| Crystal | Space group | Theory | V/N [Å3/atom] |
|---|---|---|---|
| Cu2CdGeTeSe3 | Cm, #8 | B3LYP | 26.1 |
| AgIn3P2Te2 | P-4m2 | DFT-HSE06 | 29.6 |
| CdZn3Se4 | P-43m | HSEsol | 23.6 |
| LaSI | Pbca, #61 | HSE06+D3 | 30.3 |